DFT results

## ScTaMo4 (F-43m)
DFT-PBEsol results
density of states within about 0.2 eV of the Fermi level: 0.509 states/eV per atom

## FeCoPd2 (Fm-3m)
DFT-r2SCAN results
density of states within about 0.2 eV of the Fermi level: 1.626 states/eV per atom
mean Fermi velocity: 2.102 10⁵ m/s
spin polarisation near the Fermi level: -89.51 %
largest spin moment on one atom: 3.314 μB

## FeNi3Si2 (P-3m1), on the lattice of PdNi3Si2
DFT-PBE results
density of states within about 0.2 eV of the Fermi level: 0.756 states/eV per atom
spin polarisation near the Fermi level: -18.59 %
largest spin moment on one atom: 1.808 μB

## MnCoPtNi (Pmmm)
DFT-PBE results
density of states within about 0.2 eV of the Fermi level: 1.062 states/eV per atom
spin polarisation near the Fermi level: 34.20 %
largest spin moment on one atom: 2.813 μB

## InSbTe3, isolated sheet
BLYP results
remark: doubtful
density of states within about 0.2 eV of the Fermi level: 0.073 states/eV per atom

## MnFePtNi5 (P4/mmm), -1.5% biaxial strain in the (100) plane
vdW-DF-cx results
density of states within about 0.2 eV of the Fermi level: 0.846 states/eV per atom
spin polarisation near the Fermi level: -27.59 %
largest spin moment on one atom: 3.241 μB

## CrFeIr4Ge2 (R-3m)
DFT-r2SCAN results
density of states within about 0.2 eV of the Fermi level: 0.641 states/eV per atom
spin polarisation near the Fermi level: 17.36 %
largest spin moment on one atom: 3.313 μB

## CdSiTe2 (P-6m2)
rev-vdW-DF2 results
remark: doubtful
density of states within about 0.2 eV of the Fermi level: 0.106 states/eV per atom

## ZrHfGe2 (Immm)
DFT-PBE results
density of states within about 0.2 eV of the Fermi level: 0.397 states/eV per atom
mean Fermi velocity: 4.965 10⁵ m/s

## Na (Im-3m), at 6 GPa
DFT-PBE results
density of states within about 0.2 eV of the Fermi level: 0.372 states/eV per atom
mean Fermi velocity: 11.70 10⁵ m/s
Drude plasma energy (mean over directions): 7.088 eV
resistivity times mean free path, ρλ (mean over directions): 11.08 10⁻¹⁶ Ω m²
experiment: Na (bcc, Im-3m) at ambient pressure: plasma energy = 5.71 eV (optical)

## Fe2SSe (P21/m)
DFT-PBE results
remark: doubtful
density of states within about 0.2 eV of the Fermi level: 0.458 states/eV per atom

## KLaPbNbO6 (F-43m), at 2.5 GPa
DFT-PBEsol results
remark: doubtful
density of states within about 0.2 eV of the Fermi level: 0.336 states/eV per atom

## NbWTe4 (P-6m2)
rVV10 results
density of states within about 0.2 eV of the Fermi level: 0.581 states/eV per atom
shear modulus (Hill average): 23.39 GPa
Young's modulus (Hill average): 58.54 GPa
elastic constant C11: 102.9 GPa
elastic constant C12: 31.35 GPa
elastic constant C13: 16.69 GPa

## VMoC2 (P4/mmm), +0.75% biaxial strain in the (110) plane
DFT-PBE results
density of states within about 0.2 eV of the Fermi level: 0.586 states/eV per atom
mean Fermi velocity: 5.148 10⁵ m/s
energy relative to the unstrained cell: 2.436 meV/atom
mean in-plane stress, positive in tension: 5.312 GPa

## SnWS2Te2 (P3m1)
DFT-PBEsol results
density of states within about 0.2 eV of the Fermi level: 0.555 states/eV per atom

## PtPdNi2 (I-4m2)
DFT-PBE results
density of states within about 0.2 eV of the Fermi level: 1.457 states/eV per atom
mean Fermi velocity: 2.557 10⁵ m/s
spin polarisation near the Fermi level: -65.28 %
largest spin moment on one atom: 0.777 μB

## ordered Zr0.5Ti0.5N (R-3m), -2.4% uniaxial strain along [11-20]
DFT-PBE results
density of states within about 0.2 eV of the Fermi level: 0.399 states/eV per atom
energy relative to the unstrained cell: 7.478 meV/atom
uniaxial stress, positive in tension: -9.199 GPa

## TiWN2 (P4/mmm)
DFT-PBE results
density of states within about 0.2 eV of the Fermi level: 0.505 states/eV per atom
mean Fermi velocity: 6.464 10⁵ m/s

## Ta3Al5 (Pmmm)
DFT-PBE results
density of states within about 0.2 eV of the Fermi level: 0.508 states/eV per atom

## Ag (Im-3m)
DFT-PBEsol results
remark: doubtful
density of states within about 0.2 eV of the Fermi level: 0.278 states/eV per atom

## Co2AlBi (P2_1), -0.5% uniaxial strain along [010]
DFT-PBE results
remark: doubtful
density of states within about 0.2 eV of the Fermi level: 0.588 states/eV per atom

## NiSi (Pmmn)
MS2 results
density of states within about 0.2 eV of the Fermi level: 0.259 states/eV per atom
mean Fermi velocity: 6.020 10⁵ m/s

## ZrVS4, isolated sheet
DFT-PBEsol results
density of states within about 0.2 eV of the Fermi level: 0.536 states/eV per atom
spin polarisation near the Fermi level: 69.49 %
largest spin moment on one atom: 0.804 μB

## MnPdPt2 (P4mm), on the lattice of MnPdCo2
DFT (LDA) results
density of states within about 0.2 eV of the Fermi level: 1.226 states/eV per atom
spin polarisation near the Fermi level: -5.50 %
largest spin moment on one atom: 3.227 μB

## TiCuAl2 (Imm2), +1.5% uniaxial strain along [010]
DFT-PBEsol results
density of states within about 0.2 eV of the Fermi level: 0.845 states/eV per atom
mean Fermi velocity: 3.451 10⁵ m/s
energy relative to the unstrained cell: 2.019 meV/atom
uniaxial stress, positive in tension: 2.921 GPa

## GeSiCSn (P3m1)
r2SCAN+rVV10 results
density of states within about 0.2 eV of the Fermi level: 0.167 states/eV per atom

## TaN (P6_3/mmc)
WC results
density of states within about 0.2 eV of the Fermi level: 0.171 states/eV per atom
mean Fermi velocity: 4.315 10⁵ m/s

## Ga5N2Sb2As (C2)
DFT-PBEsol results
remark: doubtful
density of states within about 0.2 eV of the Fermi level: 0.009 states/eV per atom

## MoWO5 (I4mm)
revTPSS results
density of states within about 0.2 eV of the Fermi level: 0.377 states/eV per atom

## GeSi3C3Sn (P3m1), +3% biaxial strain in the (0001) plane
SCAN results
density of states within about 0.2 eV of the Fermi level: 0.105 states/eV per atom

## TaWCSi (C2/m), +2.4% biaxial strain in the (001) plane
SCAN results
density of states within about 0.2 eV of the Fermi level: 0.362 states/eV per atom
energy relative to the unstrained cell: 22.53 meV/atom
mean in-plane stress, positive in tension: 11.47 GPa

## MnAuP (P-62m)
rev-vdW-DF2 results
density of states within about 0.2 eV of the Fermi level: 0.845 states/eV per atom
spin polarisation near the Fermi level: -31.41 %
largest spin moment on one atom: 3.687 μB